At the HSE06 level, the (10-10) surface of HfAuAl (space group P-62m) (17.5 Å film) shows a theoretical band gap of 0.00 eV.

According to PBEsol, the (110) face of Fe$_8$Mn (space group I4/mmm, no. 139) (11.8 Å thick film) has a theoretical band gap of 0.00 eV.

At the HSE06 level, Al$_2$AgLi$_3$Sr$_2$Se$_8$ (space group P2, no. 3) shows a theoretical band gap of 0.46 eV.

According to HSE06, a (001) film of FeNi2 (about 9 Å thick) has a theoretical band gap of 0.00 eV.

At the HISS+SOC level, a sheet of AlSiTe (space group R-3m) (2 layers) shows a theoretical band gap of 1.97 eV.

At the HISS level, In$_2$GeTe (space group I$\bar{4}$2d, no. 122) shows a theoretical band gap of 0.66 eV.

At the HSE06 level, Al$_3$Hf (space group Fmmm, no. 69) shows a theoretical band gap of 0.00 eV. Measurements on Al3Hf (I4/mmm) find a band gap of 0 eV (metallic, no gap).

According to PBEsol, Rb2TeAt6 (space group I4/m) has a theoretical band gap of 1.03 eV.